| formula | symmetry | functional | remark | E<sub>f</sub> [eV/atom] |
|---|---|---|---|---|
| Mg<sub>2</sub>NiGa<sub>3</sub> | R-3m | BEEF-vdW | doubtful: it includes the strain energy of another functional's geometry | -0.19 |